Computed values

We ran HSE on a selenium substitutional next to a gallium substitutional in c-silicon (in its lowest form at each charge) and found that its Ω_rel for q = +1 with EF at the valence-band maximum is 8.2 Å3, its relaxation volume in charge state +1 with the Fermi level at the conduction band minimum is 5.4 Å3, its change in formation energy per unit tensile biaxial strain in the (001) plane for charge state +1 with the Fermi level at the valence band maximum is -63 meV/% and its formation energy change per unit tensile strain under [110] uniaxial stress, q = +1, EF at the valence band maximum is -30 meV/%.